1. MgLa2O4 (P4_2/ncm, #138): PBE0 Eg^PBE0 5.37 eV
2. GeSiO4 (I-4, #82): PBE0 Eg^PBE0 7.57 eV
3. SrBeC2N4 (Pnma, #62): PBE0 Eg^PBE0 5.64 eV
4. orthorhombic LiTiO5P: PBE0 Eg^PBE0 5.88 eV